| formula | symmetry | system | functional | result |
|---|---|---|---|---|
| InGa2P2As | I-4m2 | - | PBEsol | elastic stiffness constant C33 112.2 GPa; elastic stiffness constant C44 53.55 GPa; direction-averaged hole mass mh (harmonic mean) 0.124 m_0 |
| C₇Ta₆Zr | R3̄m | - | PBEsol | elastic stiffness constant C33 576.3 GPa; elastic stiffness constant C44 265.1 GPa |
| BaClPSr | P4/mmm | - | r2SCAN | elastic stiffness constant C33 110.8 GPa; elastic stiffness constant C44 15.64 GPa; Hill-averaged Poisson ratio 0.243; longitudinal acoustic velocity (polycrystalline average) 4.344 km/s; speed of sound (shear waves, polycrystal) 2.531 km/s; θD from the mean sound velocity 264.1 K |
| SrPbSe2 | R-3m | on the lattice of CaPbSe2 | LDA | elastic stiffness constant C33 104.6 GPa; elastic stiffness constant C44 63.54 GPa; Hill-averaged Poisson ratio 0.303; longitudinal acoustic velocity (polycrystalline average) 4.155 km/s; speed of sound (shear waves, polycrystal) 2.210 km/s; θD from the mean sound velocity 246.4 K |
| N₂RuW | P3m1 | - | PBEsol | elastic stiffness constant C33 616.4 GPa; elastic stiffness constant C44 58.17 GPa |
| YAl3O6 | R-3 | - | PBEsol | elastic stiffness constant C33 320.2 GPa; elastic stiffness constant C44 67.56 GPa |
| CaMgS₂ | P4/mmm | - | PBEsol | elastic stiffness constant C33 144.9 GPa; elastic stiffness constant C44 38.52 GPa; Hill-averaged Poisson ratio 0.227; longitudinal acoustic velocity (polycrystalline average) 6.980 km/s; speed of sound (shear waves, polycrystal) 4.150 km/s; θD from the mean sound velocity 502.8 K |
| Al₂InNP₂ | I4̄m2 | - | LDA | elastic stiffness constant C33 115.8 GPa; elastic stiffness constant C44 54.40 GPa |
| AsBaO₂Ta | P4/mmm | - | PBEsol | elastic stiffness constant C33 250.6 GPa; elastic stiffness constant C44 46.88 GPa; Hill-averaged Poisson ratio 0.266; longitudinal acoustic velocity (polycrystalline average) 5.381 km/s; speed of sound (shear waves, polycrystal) 3.037 km/s; θD from the mean sound velocity 386.2 K |
| ordered Ga₀.₅Al₀.₅Sb | P4̄m2 | - | PBE | elastic stiffness constant C33 74.46 GPa; elastic stiffness constant C44 36.21 GPa |
| Cu₂GaO₄Sc | P3̄m1 | - | r2SCAN | elastic stiffness constant C33 450.4 GPa; elastic stiffness constant C44 25.76 GPa; Hill-averaged Poisson ratio 0.347; longitudinal acoustic velocity (polycrystalline average) 6.553 km/s; speed of sound (shear waves, polycrystal) 3.175 km/s; θD from the mean sound velocity 466.5 K |
| ordered Ga₀.₅Al₀.₅P | R3m | constrained to the GaAlAs₂ lattice | PBEsol | elastic stiffness constant C33 114.5 GPa; elastic stiffness constant C44 39.25 GPa; Hill-averaged Poisson ratio 0.141; longitudinal acoustic velocity (polycrystalline average) 6.057 km/s; speed of sound (shear waves, polycrystal) 3.918 km/s; θD from the mean sound velocity 447.9 K |